According to HSE06, rhombohedral CsNpCl$_{6}$ in R$\bar{3}$m, no. 166 has a calculated direct band gap of 2.58 eV.

At the HSE06 level, rhombohedral Th$_{4}$UO$_{10}$ in R$\bar{3}$m, no. 166 shows a calculated direct band gap of 2.66 eV.

According to HSE06, rhombohedral CaPbIn$_{2}$O$_{6}$ in R3, no. 146 has a calculated direct band gap of 2.49 eV, a calculated E$_{g}$^SOC of 2.41 eV and a calculated direct band gap with SOC of 2.50 eV.

At the HSE06 level, C8H5BrO3 in P21/c shows a calculated direct band gap of 3.10 eV and a calculated E$_{g}$^SOC of 3.09 eV.

At the HSE06 level, ZnMnSnO4 in Imma shows a calculated direct band gap of 1.11 eV and a calculated E$_{g}$^SOC of 1.11 eV.

According to HSE06, CoTcO4Cl in P-1 has a calculated direct band gap of 2.54 eV.

At the HSE06 level, Rb3CoO4 in Imm2 shows a calculated direct band gap of 3.02 eV and a calculated E$_{g}$^SOC of 3.02 eV.

According to HSE06, cubic LiCaCoH$_{6}$ in F$\bar{4}$3m, no. 216 has a calculated direct band gap of 4.50 eV and a calculated E$_{g}$^SOC of 4.45 eV.

At the HSE06 level, trigonal CsCrGe$_{2}$Br$_{8}$ in P$\bar{3}$, no. 147 shows a calculated direct band gap of 2.53 eV.

According to r²SCAN+rVV10, monoclinic C$_{6}$H$_{15}$BrN$_{2}$O$_{4}$ in P2$_{1}$, no. 4 has a calculated direct band gap of 5.44 eV.

According to HSE06, triclinic C$_{19}$H$_{14}$FNO$_{2}$ in P$\bar{1}$, no. 2 has a calculated direct band gap of 3.32 eV and a calculated E$_{g}$^SOC of 3.28 eV.

At the HSE06 level, orthorhombic CsLu$_{2}$CuS$_{4}$ in Cmcm, no. 63 shows a calculated direct band gap of 2.17 eV and a calculated E$_{g}$^SOC of 2.12 eV.